Calculated properties

compound & space group & case & method & remark & result \\
\hline
cyclo-C(CH$_{2}$CH$_{3}$)CH$_{2}$CH$_{2}$CH$_{2}$CH$_{2}$CH adsorbed on Ru(10$\bar{1}$5) & - & - & rev-vdW-DF2 & this method missed its lab check & adsorption energy (negative if bound) -2.13 eV; formation energy (against CH4(g) and H2(g)) 4.20 eV \\
fluorinated anatase TiO$_{2}$ (101) slab with 10.3 F atoms per square nanometre & - & reaction TiCl* + F* + SiCl4(g) → TiCl2* + SiFCl3(g) at a top Ti atom (originally bonded to 4 O and 2 F), 1.16 nm² cell & rev-vdW-DF2//r2SCAN+rVV10 & not checked against measurements; a state may be metastable & reaction energy of the ligand's uptake -0.14 eV \\
freestanding (001)-oriented ZrO$_{2}$ thin film 6 cation layers thick, cut from the ferroelectric orthorhombic Pca2_1 phase & - & polar axis c, with 2 H2O taken up on each face and 1 × (H⁺ taken off on the positive face and H⁺ added on the negative face) per 27 Å² cell & r2SCAN+rVV10 & not checked against measurements & mean cation Bader charge in cation layer 1 (counted from the polarization's positive face) 2.69 e; mean cation Bader charge in cation layer 2 (counted from the polarization's positive face) 2.68 e; mean cation Bader charge in cation layer 3 (counted from the polarization's positive face) 2.68 e; mean cation Bader charge in cation layer 4 (counted from the polarization's positive face) 2.68 e; mean cation Bader charge in cation layer 5 (counted from the polarization's positive face) 2.68 e; mean cation Bader charge in cation layer 6 (counted from the polarization's positive face) 2.69 e \\
F-terminated Si(100)-(2×1), one F per dimer atom & - & etch step (*Ge)SiF3 + *Ge-F → *Ge + *Ge + SiF4(g) (SiF4 leaving, with a neighbour's F; once the site has reacted with 2 F2; Ge in place of two of the site's Si neighbours), 1.18 nm² cell & RPBE//r2SCAN+rVV10 & not checked against measurements & reaction energy (to the adsorbed products, before desorption) -1.21 eV \\
gas-phase reaction [In(vinyl)Cl2]2 → 2 In(vinyl)Cl2 & - & - & CCSD(T)//PBE0-D3(BJ) & not checked against measurements & dissociation enthalpy at 298 K 125.9 kJ/mol \\
Sn-substituted Si$_{3}$Ge (P-4m2, 2.08% of Si atoms replaced, dopant density 7.5×10²⁰ cm⁻³) & - & ordered alloy, periodic array of neutral dopants, site beside 2 Si and 2 Ge, at the undoped r2SCAN lattice, site symmetry mm2, no spin-orbit coupling & HSE06 on r2SCAN geometries & not checked against measurements & theoretical band gap of the undoped host 0.908 eV \\
Al at the Σ7 (321)[-111] symmetric tilt grain boundary in bcc Mo & - & substituting for Mo, 1.08 solute atoms per nm² & r2SCAN + Landauer transport & this method missed its lab check on pure metals' clean boundaries; may not be converged & specific resistance added to the clean boundary's 0.105 fΩ m²; specific resistance 0.871 fΩ m²; mean electron reflection probability 50.9 %; Landauer conductance per area 0.5847 ×10¹⁵ S/m² \\
polar orthorhombic (Pca21) ZrO2 with La on 6.25% of the cation sites and Ta on 6.25% of the cation sites & - & stress-free, one quasi-random Zr28La2Ta2O64 cell, uniform polarization reversal with oxygen crossing the cation planes, through Pbcm & r2SCAN+rVV10 & - & volume per cation site (at the transition state) 33.72 Å³; theoretical band gap (at the transition state) 4.09 eV \\
Al(CH3CH(CH2)CH3)2(dmap) adsorbed on Al-terminated θ-CuAl2(001) & - & dmap: 1-dimethylamino-2-propoxide & rev-vdW-DF2 & - & C-O bond length within the adsorbate 1.45 Å; longest C-N bond length within the adsorbate 1.49 Å \\
zinc blende Zn0.67Mg0.33O with Be on 8.33% of the cation sites & - & stress-free, one quasi-random Zn28Mg16Be4O48 cell & r2SCAN+rVV10 & - & effective coordination number of O 3.8; mean bond length of O 1.924 Å \\
O dangling bond (backed by one Si) with added H near the interface of SiO2 on Si(001) (model 2) & - & 3.8 Å into the amorphous SiO2 from interface 2 & HISS & one site in one model; its depth differs with its charge; a lower structure may be missing; the same calculation in HSE06 missed its lab check & passivation reaction energy (negative if exothermic) exchanging atoms with H2 molecules (Fermi level at mid-gap of Si) -2.42 eV \\
beta-Ga$_{2}$O$_{3}$ & C2/m, monoclinic & Er at the Ga position (Er$_{\mathrm{Ga}}$), octahedral Ga site, neutral, averaged over directions & PBEsol (partly with r2SCAN force constants) + T-matrix and Boltzmann transport & the same calculation in r2SCAN missed its lab check & threshold defect concentration (lowering the lattice thermal conductivity at 300 K by 10%) 2.3e+19 cm⁻³; threshold defect concentration (lowering the lattice thermal conductivity at 300 K by 50%) 5.5e+20 cm⁻³ \\
P substituting for W at the (112)[1-10] symmetric tilt grain boundary in C11b WSi2 & - & one solute atom per 0.82 nm² & PBEsol & not checked against measurements & Rice-Wang change in the work of separation per solute atom (negative if embrittling) (solute left where the cleavage finds it) -2.11 eV \\
HfF$_{4}$ in the amorphous phase & - & ligand transfer F* + SiCl2(CH3)2 → Cl* + SiFCl(CH3)2, which hands Cl to a top Hf atom (originally bonded to 6 F), 1.39 nm² cell & RPBE//r2SCAN+rVV10 & r2SCAN+rVV10 missed its lab check on barriers; one site of one small amorphous model & activation barrier (from the adsorbed state) 0.90 eV; transition-state energy (relative to the separated reactants) 0.95 eV; reverse barrier (from the adsorbed products) 0.67 eV; overall barrier (largest rise from any state to a later one, desorption included) 0.95 eV \\
half-Heusler MgNiSb & - & r2SCAN structure & HSE06 & - & mean Fermi velocity 9.25 ×10⁵ m/s \\
an O vacancy with added H near the interface of amorphous HfO2 on amorphous In2O3 & - & 0.6 Å into the amorphous In2O3 from interface 1 & HSE06 & one site in one model; one charge is only metastable; the glass itself may hold the carrier; the passivant doesn't stay bonded at the defect; includes a wider rearrangement of the stack; this method missed its lab check & transition level above valence band of amorphous In2O3 (+3/+1) 2.51 eV \\